DFT results

ordered Hf0.5Zr0.5Ge (P4/mmm) was studied in DFT (PBEsol), where its elastic Debye temperature θ_D equals 297.6 K.
Within PBEsol+D3(BJ), ordered In0.5Al0.5P0.5As0.5 (R3m) (+1% isotropic strain within the (0001) plane) is found to have an E_strain of 2.228 meV per atom and a ⟨σ_∥⟩ (tension positive) of 1.509 GPa.
Within HSEsol+SOC, Zn6S3Se2Te (P3m1) is found to have a computed E_g of 0.9 eV.
InAsS3 (C2/m) was studied in PET-OMAD-S+D3(BJ) (machine-learned potential) (remark: without LO-TO splitting), where its highest-frequency Γ mode without LO–TO splitting equals 338 cm-1.
Hf2TaNbGe2 (Immm) was studied in r2SCAN meta-GGA, where its electronic density of states near the Fermi level (within about 0.4 eV) equals 0.443 states/eV per atom.
Mn3Al2Hf (P4/mmm) (sheared by +5.4% between the [100] and [001] axes) was studied in DFT (PBEsol), where its frequency of the lowest Γ-point optical mode (negative values denote imaginary frequencies) equals 119.0 cm-1.
Ga3Ir2Ti3 (P-62m) was studied in r2SCAN meta-GGA, where its electronic density of states near the Fermi level (within about 0.2 eV) equals 0.319 states/eV per atom.
Ti2CuP3 (P-4m2) was studied in HSE06 hybrid DFT, where its volume equals 14 A^3/atom.
ordered Sn0.2Ge0.8Se0.8Te0.2 (R3m) was studied in DFT-LDA, where its B_0 equals 50 GPa.
Within DFT-LDA, CaSrNBr (R-3m) is found to have an electron effective mass m* of 0.55 m0.
Zn6SeSTe4 (I222) ((010) biaxial strain, ε_∥ = -2.4%, ε_⊥ = 0) was studied in r2SCAN meta-GGA (remark: without LO-TO splitting), where its highest-frequency Γ mode without LO–TO splitting equals 289 cm-1.
PNO2F6 (Cmmm) (under an applied pressure of 1.5 GPa) was studied in rVV10, where its frequency of the lowest Γ-point optical mode (negative values denote imaginary frequencies) equals 13.17 cm-1.
TaKN2 (I-42d) was studied in r2SCAN meta-GGA, where its frequency of the lowest Γ-point optical mode (negative values denote imaginary frequencies) equals 80.45 cm-1, its mean electronic dielectric constant ε_∞ equals 5.119, its zero-frequency electronic refractive index (directional average) equals 2.263 and its linear birefringence (e-ray index minus o-ray index) equals 0.049.
TiMg6O8 (Fm-3m) (ε_[001] = +0.75%, uniaxial) was studied in DFT-LDA, where its frequency of the lowest Γ-point optical mode (negative values denote imaginary frequencies) equals 194.0 cm-1.
Bi2ScNaO6 (R3) was studied in HSE06 hybrid DFT, where its formation energy equals -1.8 eV per atom.
ZnBeCaTe3 (P3m1) was studied in DFT (PBEsol), where its frequency of the lowest Γ-point optical mode (negative values denote imaginary frequencies) equals 16.65 cm-1, its mean electronic dielectric constant ε_∞ equals 7.180 and its zero-frequency electronic refractive index (directional average) equals 2.680.